When CaTiP2O8 in C2/m (+3.6% biaxial strain in the (100) plane, other dimensions held) is calculated with CAM-B3LYP, the onset energy of strong light absorption (abs. coeff. 10/μm) is 7.559 eV, the reflectance at 589 nm is 5.783 %, the refractive index at a wavelength of 589 nm is 1.633, the absorption index k at 589 nm is 0.000, the refractive index at a wavelength of 193 nm is 1.843 and the absorption index k at 193 nm is 0.000.
When IrAsTe in Pca21 (-2.25% uniaxial strain along [010], other dimensions held) is calculated with DFT (r2SCAN), the onset energy of strong light absorption (abs. coeff. 10/μm) is 1.992 eV, the reflectance at 589 nm is 47.23 %, the refractive index at a wavelength of 589 nm is 5.298, the absorption index k at 589 nm is 0.703, the refractive index at a wavelength of 193 nm is 1.690 and the absorption index k at 193 nm is 2.708.
When SrPbHf2O6 in Imm2, orthorhombic ((100) in-plane biaxial strain of +0.75%) is calculated with DFT (r2SCAN), the onset energy of strong light absorption (abs. coeff. 10/μm) is 4.423 eV, the reflectance at 589 nm is 15.20 %, the refractive index at a wavelength of 589 nm is 2.278, the absorption index k at 589 nm is 0.000, the refractive index at a wavelength of 193 nm is 2.571 and the absorption index k at 193 nm is 1.381.
We ran DFT (PBEsol) on In2Ga2Al3P7 in R3m, rhombohedral and found that its onset energy of strong light absorption (abs. coeff. 10/μm) is 2.436 eV, its reflectance at 589 nm is 34.09 %, its refractive index at a wavelength of 589 nm is 3.799, its absorption index k at 589 nm is 0.163, its refractive index at a wavelength of 193 nm is 1.201 and its absorption index k at 193 nm is 2.720.